Computed values

r2SCAN gives Na3AsSe3 (R3c) a density of 3.611 g/cm³, a mean distance to the nearest neighbour of 2.630 Å, a lattice constant a of 11.88 Å, a lattice constant c of 8.590 Å and a mean distance from the Na site to its 3 nearest neighbours of 2.954 Å.
r2SCAN gives Pt5Rh2Al7 (Cmmm) a density of 11.58 g/cm³, a mean distance to the nearest neighbour of 2.638 Å, a lattice constant a of 4.043 Å, a lattice constant b of 28.32 Å, a lattice constant c of 3.433 Å and a mean distance from the Rh site to its 12 nearest neighbours of 2.711 Å.
r2SCAN gives MgZrTe2 (P6_3/mmc) a density of 6.077 g/cm³, a mean distance to the nearest neighbour of 2.928 Å, a lattice constant a of 4.065 Å, a lattice constant c of 14.16 Å and a mean distance from the Te site to its 6 nearest neighbours of 2.940 Å.
PBEsol predicts that Mn3Co3Ni4 (P3m1) has a density of 9.284 g/cm³, a mean distance to the nearest neighbour of 2.401 Å, a lattice constant a of 2.454 Å, a lattice constant c of 19.77 Å and a mean distance from the Mn site to its 12 nearest neighbours of 2.426 Å.
r2SCAN predicts that BaAg2 (Cmmm) has a density of 6.572 g/cm³, a mean distance to the nearest neighbour of 3.054 Å, a lattice constant a of 4.865 Å, a lattice constant b of 8.408 Å, a lattice constant c of 4.362 Å and a mean distance from the Ag site to its 4 nearest neighbours of 2.992 Å.
r2SCAN gives indium monoantimonide (-0.8% biaxial strain parallel to (110)) a density of 5.631 g/cm³, a mean distance to the nearest neighbour of 2.825 Å, a shortest distance from Sb to its first shell of neighbours of 2.825 Å, a longest distance from Sb to its first shell of neighbours of 2.834 Å and a strain normal to the (110) plane of 0.519 %. In experiments on unstrained InSb (cubic, F-43m), the density is 5.789 g/cm³ (single crystal, 298 K).
HSE06 gives ordered Cs0.2Na0.8Cl (Immm) a density of 2.432 g/cm³, a mean distance to the nearest neighbour of 2.828 Å, a lattice constant a of 4.097 Å, a lattice constant b of 6.328 Å, a lattice constant c of 21.18 Å and a mean distance from the Cs site to its 6 nearest neighbours of 3.278 Å.
r2SCAN predicts that SrLa2ZrO6 (R-3) has a density of 5.712 g/cm³, a mean distance to the nearest neighbour of 2.198 Å, a lattice constant a of 6.146 Å, a lattice constant c of 14.73 Å and a mean distance from the Zr site to its 6 nearest neighbours of 2.113 Å.
PBEsol gives ordered Cs0.5Rb1.5CuSn (Pm) a density of 4.087 g/cm³, a mean distance to the nearest neighbour of 3.071 Å, a lattice constant a of 6.206 Å, a lattice constant b of 6.720 Å, a lattice constant c of 7.969 Å and a β of the conventional cell of 112.8 °.
r2SCAN predicts that Cd3In (Pm-3m) (+2.4% biaxial strain parallel to (001)) has a density of 8.043 g/cm³, a mean distance to the nearest neighbour of 3.186 Å, a shortest distance from Cd to its first shell of neighbours of 3.186 Å, a longest distance from Cd to its first shell of neighbours of 3.253 Å and a strain normal to the (001) plane of -1.872 %.
r2SCAN gives Ca3Ag2Al (P4/mmm) a density of 3.977 g/cm³, a mean distance to the nearest neighbour of 3.188 Å, a lattice constant a of 3.630 Å, a lattice constant c of 11.50 Å and a mean distance from the Al site to its 8 nearest neighbours of 3.239 Å.
HSE06 predicts that MgSi2O5 (Cmcm) has a density of 3.526 g/cm³, a mean distance to the nearest neighbour of 1.731 Å, a lattice constant a of 3.190 Å, a lattice constant b of 9.880 Å, a lattice constant c of 9.590 Å and a mean distance from the Si site to its 6 nearest neighbours of 1.875 Å.
r2SCAN gives HfNb2N (Cmc21) a density of 10.07 g/cm³, a mean distance to the nearest neighbour of 2.183 Å, a lattice constant a of 3.011 Å, a lattice constant b of 16.59 Å, a lattice constant c of 4.994 Å and a mean distance from the Nb site to its first shell of neighbours of 2.201 Å.
r2SCAN gives Ti2HfMoC4 (C2/m) a density of 8.106 g/cm³, a mean distance to the nearest neighbour of 2.176 Å, a lattice constant a of 10.33 Å, a lattice constant b of 3.120 Å, a lattice constant c of 5.401 Å and a β of the conventional cell of 100.2 °.
PBEsol gives LiH (P63/mmc) a density of 0.705 g/cm³. In the lab, LiH (Fm-3m) shows a density of 0.77 g/cm³ (293 K, approximate).
PBEsol gives HfTa4CN4 (R3m) a density of 14.97 g/cm³, a mean distance to the nearest neighbour of 2.192 Å, a lattice constant a of 3.130 Å and a mean distance from the Ta site to its 6 nearest neighbours of 2.204 Å.